Computed values

O3 adsorbed on amorphous SiO2 with 2.1 OSiMe3 and 2.1 OH per nm² (coverage 0.69 per nm², intact) was studied in rev-vdW-DF2//r2SCAN+rVV10 (remark: not checked against measurements; one small patch, and a learned potential made the glass; the surface is metastable, as it has a lower form; at best metastable, as a reacted form is lower in r2SCAN+rVV10), where its adsorption energy (negative if bound) equals -0.22 eV. Within r2SCAN+rVV10, a free-standing (011) slab of monoclinic (P21/c) HfO2 with 8 cation layers (O → 2 F substitution, 3 per 37 Å² on each side) (remark: not checked against measurements; the k-mesh can miss a band edge) is found to have an electron affinity (from the bulk band edge, mean of both faces) of 5.20 eV. Within r2SCAN on r2SCAN+rVV10 geometries, a surface N atom (bonded to 6 Ta; 1.5 Å below the surface's top heavy atom; one of 12 alike) of bare θ-TaN(0001), ending in Ta is found to have a Bader charge of N (ground state) of -1.59 e and a Bader charge of N (with the core hole, counting its charge) of -1.35 e. A Ga atom (bonded to 4 O at 1.82 to 1.88 Å) (the lower in coupling of 2 such) in amorphous In-Ga-O with In:Ga = 1:1 (no defects, quench #3) was studied in LAK on r2SCAN geometries (remark: such values missed their lab check; a learned potential made the glass), where its quadrupole coupling C_Q of ⁷¹Ga equals -9.4 MHz.